Computed values

formula, case, theory, remark, isotropic ¹¹⁵In hyperfine coupling [MHz], principal ¹¹⁵In hyperfine value (smallest in size) [MHz], principal ¹¹⁵In hyperfine value (middle in size) [MHz], principal ¹¹⁵In hyperfine value (largest in size) [MHz]
amorphous InGaZnO₄ quenched at 270 K/ps, "In atom (neighbours O at 2.04, 2.11, 2.15, 2.16 and 2.21 Å; nearest metal In at 3.13 Å; 2.56 Å from the defect) at an O vacancy (charge +1; the missing O was bonded to 2 In and 1 Ga; nearest metals Ga at 2.0 Å, In at 2.3 Å, In at 2.6 Å, Zn at 2.8 Å and In at 3.1 Å)", r2SCAN, not checked against measurements; a learned potential made the glass; this method's Ga and In couplings were 30 to 70% too small in two measured radicals; the isotropic part lacks core polarization; this form is never the stable one in HSE06, 133, 128, 129, 143